DFT results

At the r²SCAN level, the neutral Fe vacancy (VFe) in Fe4 P2 Zr1 [P4₂/mnm, tetragonal] (28-atom cell) shows a density of states within about 0.4 eV of the Fermi energy of 0.574 states/eV per atom, an electron spin polarization in an energy window around EF of -36.41 %, a net μ_spin per cell of 35.59 μ_B and a maximum site-projected spin moment of 2.617 μ_B.

At the GGA-PBEsol level, Au2 La1 Pt2 [Immm, orthorhombic] shows a density of states within about 0.4 eV of the Fermi energy of 0.380 states/eV per atom, an arithmetic mean of the Voigt and Reuss shear moduli of 20.03 GPa, a VRH Young's modulus of 57.36 GPa, a highest Γ-point phonon frequency of the simulation cell of 195.9 1/cm, a Poisson's ratio (Hill) of 0.432 and a vL (polycrystal) of 3.289 km s⁻¹.

At the r²SCAN level, a neutral Mg-on-Sc antisite (14-fold site) in MgSc3Au2 [P4/mmm] (54-atom cell) shows a density of states within about 0.4 eV of the Fermi energy of 0.761 states/eV per atom.

At the r²SCAN level, a neutral La vacancy in La2Cr2C3 [C2/m] (28-atom cell) shows a density of states within about 0.4 eV of the Fermi energy of 0.569 states/eV per atom.